Al$_{2}$GaInN$_{4}$ in P$\bar{4}$2m, N$_\text{Al}$[0], 32-atom supercell, elemental reference states | DFT-PBE | E$_{form}$ 8.61 eV
MnP$_{2}$GeSe$_{6}$, sheet | DFT-HSE06 | CBM depth below vacuum 3.81 eV
SnZrS$_{4}$, (110) film, ~8 Å thick ({100} of the parent cubic lattice) | HSE06@PBE | theoretical energy band gap 1.86 eV
epsilon-tricopper antimonide | DFT-PBE | cell volume per atom 15.2 Å^3/atom
Sn$_{4}$MgGeO$_{6}$ in Pmm2, N$_\text{O}$ (next to 2 Mg), substitution level 1/12 | DFT-r2SCAN (remark: doubtful: it includes the strain energy of another functional's geometry) | substitution energy 4.06 eV
(100)-oriented CoYSrO$_{4}$ surface in I4mm, 7.4 Å slab | DFT-PBEsol | work function φ 3.33 eV
Ag$_{2}$KSbTe$_{4}$ in I$\bar{4}$2m | RPBE | theoretical E$_{g}$^dir 0.419 eV
AlBN$_{2}$ in Pmc2$_{1}$, Pb$_\text{Al}$, substitution level 1/8 | PBE0 | theoretical max. energy gap near E$_{F}$ 2.212 eV | theoretical energy gap between occupied and unoccupied states 1.785 eV | total spin magnetic moment of the cell 1 Bohr magnetons | largest local spin magnetic moment μ$_{spin}$ 0.194 Bohr magnetons